VFe in Fd-3m, without spin polarization by r2SCAN meta-GGA → ΔE<sub>f</sub> 0.29 eV atom⁻¹